First-principles data

SrZn<sub>2</sub>P<sub>2</sub> (P-3m1) by AFQMC on cohesion (against r2SCAN) -> cohesive energy correction ΔE<sub>coh</sub> from AFQMC -0.03 eV/atom
elpasolite Rb2NaAlF6 (Fm-3m) by AFQMC on cohesion (against r2SCAN) -> cohesive energy correction ΔE<sub>coh</sub> from AFQMC 0.03 eV/atom
MgGa<sub>2</sub>SnN<sub>4</sub> (I-4) by AFQMC on cohesion (against r2SCAN) -> cohesive energy correction ΔE<sub>coh</sub> from AFQMC 0.08 eV/atom
Sn<sub>2</sub>O<sub>3</sub> (R-3) by AFQMC on cohesion (against r2SCAN+rVV10) -> cohesive energy correction ΔE<sub>coh</sub> from AFQMC -0.10 eV/atom
spinel Mg<sub>2</sub>GeO<sub>4</sub> by AFQMC on cohesion (against r2SCAN) -> cohesive energy correction ΔE<sub>coh</sub> from AFQMC 0.02 eV/atom
CsLi2Sb (Pmmn) by AFQMC on cohesion (against r2SCAN+rVV10) -> cohesive energy correction ΔE<sub>coh</sub> from AFQMC 0.01 eV/atom
SrSiN<sub>2</sub> (P2<sub>1</sub>/c) by AFQMC on cohesion (against r2SCAN) -> cohesive energy correction ΔE<sub>coh</sub> from AFQMC 0.00 eV/atom
PbF2 (Fm-3m) by AFQMC on cohesion (against r2SCAN) -> cohesive energy correction ΔE<sub>coh</sub> from AFQMC 0.10 eV/atom